First-principles data

Within r²SCAN, a neutral Hg vacancy in ZrHgS2 (R-3m) (28-atom cell, from the pure elements) (remark: doubtful: it includes the strain energy of another functional's geometry) is found to have a formation energy of 0.1 eV.
Within optB88-vdW, a neutral silver interstitial in Ba2MgAg3Zn4 (P-4m2) (supercell size: 30 atoms, reference: pure elements) (remark: doubtful: it includes the strain energy of another functional's geometry) is found to have a formation energy of 1.0 eV.
A neutral strontium antisite on the zinc site (4-fold site) in Sr2Zn3Ga4Ge (P-4m2) (supercell size: 30 atoms, reference: pure elements) was studied in PET-MAD-S 1.6 (machine-learned potential), where its formation energy equals 1.2 eV.
Within GAM, a neutral germanium monovacancy (site 7 of 9) in Sn5Ge9Si2 (Cm) (supercell size: 48 atoms, reference: pure elements) (remark: doubtful: it includes the strain energy of another functional's geometry) is found to have a formation energy of 1.9 eV.
Within r2SCAN+rVV10, a neutral ruthenium antisite on the titanium site (site 1 of 3) in Ti6RuAlC4 (P-6m2) (supercell size: 48 atoms, reference: pure elements) is found to have a formation energy of 1.3 eV.
A neutral yttrium monovacancy (next to 7 Ag and 1 Ga) in Y4Ag3Ga (R-3m) (supercell size: 32 atoms, reference: pure elements) was studied in GGA-PBEsol, where its formation energy equals 2.1 eV.
A neutral zirconium monovacancy (14-fold site) in Zr6CoSn2 (P-62m) (supercell size: 27 atoms, reference: pure elements) was studied in HSE06 (remark: doubtful: it includes the strain energy of another functional's geometry), where its formation energy equals 3.4 eV.
A neutral carbon monovacancy (5-fold site) in CsNaC2 (Pbcm) (supercell size: 32 atoms, reference: pure elements) was studied in r2SCAN+D3(BJ) (remark: doubtful: a label or description may not fit the structure that was computed), where its formation energy equals 3.5 eV.
Within PET-OMAD-S (machine-learned potential), a neutral phosphorus monovacancy (site 2 of 3) in Ga3Al3P5As (P2) (supercell size: 24 atoms, reference: pure elements) is found to have a formation energy of 3.3 eV.
A neutral iron monovacancy in ZrFe (Pm-3m) (32-atom simulation cell, Zr-rich chemical potentials) was studied in r²SCAN (remark: doubtful: the cells may be in different spin or electronic states, so their differences needn't come from the stated change), where its formation energy equals 0.1 eV.
Within PET-MAD-S 1.6 (machine-learned potential), a neutral yttrium monovacancy in YGa3Al2 (P-3m1) (supercell size: 36 atoms, reference: pure elements) is found to have a formation energy of 3.4 eV.
Within PET-OMat-S (machine-learned potential), a neutral indium monovacancy in Ag9In2Bi (P4/mmm) (supercell size: 24 atoms, reference: pure elements) is found to have a formation energy of 0.9 eV.